* Hf2V3Rh (R-3m), neutral V-on-Rh antisite, 24-atom cell: r2SCAN meta-GGA mean outward relaxation of the nearest neighbours around the defect -0.026 angstrom, largest host-atom relaxation distance 0.027 angstrom
* PrBi2O4I (P4/mmm, No. 123), neutral O vacancy defect, 32-atom host supercell: DFT (PBEsol) mean outward relaxation of the nearest neighbours around the defect -0.035 angstrom, largest host-atom relaxation distance 0.134 angstrom
* BaMg6Sn2 (P4/mmm, No. 123), neutral Sn vacancy defect, 36-atom host supercell: r2SCAN meta-GGA mean outward relaxation of the nearest neighbours around the defect -0.048 angstrom, largest host-atom relaxation distance 0.153 angstrom
* TiPtS3Se (Cm, No. 8), neutral Ti vacancy defect, 36-atom host supercell: r2SCAN+D3(BJ) mean outward relaxation of the nearest neighbours around the defect -0.390 angstrom, largest host-atom relaxation distance 2.155 angstrom
* In4N2AsSb (Pmm2, No. 25), neutral Sb vacancy defect, 32-atom host supercell: r2SCAN meta-GGA mean outward relaxation of the nearest neighbours around the defect -0.370 angstrom, largest host-atom relaxation distance 0.605 angstrom
* tungsten sulfoselenide (WSeS) (P-6m2, No. 187), neutral W vacancy defect (next to 6 Se), 24-atom host supercell: r2SCAN+rVV10 mean outward relaxation of the nearest neighbours around the defect -0.022 angstrom, largest host-atom relaxation distance 0.089 angstrom
* ordered TiPtCuIn0.5Al0.5 (P-4m2, No. 115), neutral Cu vacancy defect, 32-atom host supercell: r2SCAN meta-GGA mean outward relaxation of the nearest neighbours around the defect -0.026 angstrom, largest host-atom relaxation distance 0.090 angstrom
* BaPd2Au4 (I4/mmm, No. 139), neutral Au-on-Ba antisite, 28-atom host supercell: r2SCAN meta-GGA mean outward relaxation of the nearest neighbours around the defect -0.049 angstrom, largest host-atom relaxation distance 0.313 angstrom